formula, system, functional, remark, result
amorphous oxide of In and Zn in the atomic ratio 2:1, "O atom (bonded to 3 In and 1 Zn; 3.20 Å from the defect) at an O vacancy holding two H (charge 0; as two H on metals; the missing O was bonded to 2 In and 2 Zn; nearest metals Zn at 2.1 Å, In at 2.3 Å, In at 2.5 Å, In at 3.0 Å and Zn at 3.3 Å)", HSE06 on r²SCAN geometries, such values missed their lab check; a learned potential made the glass; includes a lasting rearrangement of the glass, ¹⁷O quadrupole coupling constant (C_Q) 2.93 MHz
amorphous oxide of Ga and Zn in the atomic ratio 5:1, "O atom (bonded to 3 Ga; 3.21 Å from the defect) at interstitial H (charge +1; as a hydroxyl; nearest metals Ga at 2.3 Å, Zn at 2.3 Å, Ga at 2.7 Å, Ga at 3.0 Å and Ga at 3.6 Å)", LAK on r²SCAN geometries, such values missed their lab check; a learned potential made the glass, ¹⁷O quadrupole coupling constant (C_Q) 6.01 MHz
amorphous oxide of In and Zn in the atomic ratio 1:1, "O atom (bonded to 1 In and 3 Zn; 2.95 Å from the defect) at interstitial H (charge -1; as H on metal; nearest metals In at 1.8 Å, In at 1.9 Å, Zn at 2.9 Å, Zn at 3.0 Å and Zn at 3.2 Å)", LAK on r²SCAN geometries, such values missed their lab check; a learned potential made the glass; usually not the lowest form at this charge, ¹⁷O quadrupole coupling constant (C_Q) 1.17 MHz
amorphous oxide of Ga and Zn in the atomic ratio 1:1, "O atom (bonded to 2 Ga and 1 Zn; 2.96 Å from the defect) at an O vacancy (charge 0; the missing O was bonded to 1 Ga and 3 Zn; nearest metals Zn at 1.6 Å, Ga at 1.6 Å, Zn at 1.8 Å, Ga at 3.0 Å and Zn at 3.0 Å)", LAK on r²SCAN geometries, such values missed their lab check; a learned potential made the glass, ¹⁷O quadrupole coupling constant (C_Q) 5.90 MHz
amorphous In-Ga oxide (In:Ga = 3:1), "O atom (bonded to 3 In and 1 Ga; 3.00 Å from the defect) at an O vacancy (charge +2; the missing O was bonded to 2 In and 1 Ga; nearest metals Ga at 2.0 Å, In at 2.5 Å, In at 3.0 Å, In at 3.2 Å and Ga at 3.4 Å)", LAK on r²SCAN geometries, such values missed their lab check; a learned potential made the glass; includes a lasting rearrangement of the glass, ¹⁷O quadrupole coupling constant (C_Q) 2.25 MHz
amorphous oxide of In and Ga in the atomic ratio 1:5, "O atom (bonded to 3 Ga; 3.56 Å from the defect) at interstitial H (charge -1; as H on metal; nearest metals Ga at 1.7 Å, Ga at 1.8 Å, Ga at 2.7 Å, Ga at 3.2 Å and Ga at 3.2 Å)", LAK on r²SCAN geometries, such values missed their lab check; a learned potential made the glass; usually not the lowest form at this charge, ¹⁷O quadrupole coupling constant (C_Q) 5.32 MHz
amorphous oxide of In and Zn in the atomic ratio 1:3, "O atom (bonded to 1 In and 3 Zn; 1.98 Å from the defect) at an O vacancy (charge +2; the missing O was bonded to 2 In and 2 Zn; nearest metals Zn at 2.1 Å, Zn at 2.5 Å, In at 2.5 Å, Zn at 2.9 Å and In at 2.9 Å)", r2SCAN, such values missed their lab check; a learned potential made the glass; includes a lasting rearrangement of the glass, ¹⁷O quadrupole coupling constant (C_Q) 2.74 MHz; asymmetry parameter of the nuclear quadrupole interaction 0.69
amorphous indium gallium zinc oxide with an atomic ratio of In:Ga:Zn = 5:1:6, "O atom (bonded to 2 In and 2 Zn; 2.70 Å from the defect) at interstitial H (charge -1; as H on metal; nearest metals Zn at 1.7 Å, Zn at 1.9 Å, In at 2.3 Å, Zn at 2.5 Å and Zn at 3.1 Å)", HSE06 on r²SCAN geometries, such values missed their lab check; a learned potential made the glass; usually not the lowest form at this charge; includes a lasting rearrangement of the glass, ¹⁷O quadrupole coupling constant (C_Q) 5.87 MHz
Ga₂O₃ (amorphous), "O atom (bonded to 3 Ga; 3.39 Å from the defect) at an O vacancy (charge 0; the missing O was bonded to 3 Ga; nearest metals Ga at 1.6 Å, Ga at 1.8 Å, Ga at 2.1 Å, Ga at 3.1 Å and Ga at 3.3 Å)", HSE06 on r²SCAN geometries, such values missed their lab check; a learned potential made the glass, ¹⁷O quadrupole coupling constant (C_Q) 5.33 MHz
amorphous oxide of Ga and Zn in the atomic ratio 1:2, "O atom (bonded to 2 Ga and 2 Zn; 2.47 Å from the defect) at an O vacancy holding one H (charge +1; as H on metal; the missing O was bonded to 1 Ga and 3 Zn; nearest metals Ga at 1.8 Å, Zn at 2.3 Å, Zn at 2.4 Å, Zn at 2.5 Å and Zn at 3.6 Å)", r2SCAN, such values missed their lab check; a learned potential made the glass, ¹⁷O quadrupole coupling constant (C_Q) -2.20 MHz; asymmetry parameter of the nuclear quadrupole interaction 0.59
amorphous oxide of In and Ga in the atomic ratio 2:1, "O atom (bonded to 3 In and 1 Ga; 3.89 Å from the defect) at an O vacancy holding one H (charge +1; as H on metal; the missing O was bonded to 2 In and 1 Ga; nearest metals In at 1.9 Å, Ga at 2.0 Å, In at 2.5 Å, In at 3.4 Å and In at 3.4 Å)", HSE06 on r²SCAN geometries, such values missed their lab check; a learned potential made the glass, ¹⁷O quadrupole coupling constant (C_Q) -3.29 MHz
amorphous indium gallium zinc oxide with an atomic ratio of In:Ga:Zn = 3:1:2, "O atom (neighbours Ga at 2.00 Å (which has 4 O), Ga at 2.07 Å (5 O), Zn at 2.14 Å (4 O), In at 2.16 Å (5 O); 2.42 Å from the defect) at an O vacancy holding one H (charge +1; as H on metal; the missing O was bonded to 3 In and 1 Ga; nearest metals Ga at 1.9 Å, In at 2.2 Å, In at 2.3 Å, In at 2.7 Å and Zn at 3.0 Å)", LAK on r²SCAN geometries, such values missed their lab check; a learned potential made the glass, ¹⁷O quadrupole coupling constant (C_Q) 3.56 MHz; asymmetry parameter of the nuclear quadrupole interaction 0.77